Simulation summary

- Ni_3 on clean rutile TiO$_2$(110), lowest heaped or upright form: r2SCAN+rVV10 (remark: depends on the slab's thickness) r$_{min}$(Ni-Ni) within the cluster 2.21 Å, nearest-neighbor distance to a surface O atom 1.99 Å, Q$_{Bader}$ of the cluster 0.71 e, net Hirshfeld spin moment of the cluster 2.4 μ_B, binding energy of the cluster to the surface, relative to the free cluster in the same frozen geometry (positive if bound) 4.71 eV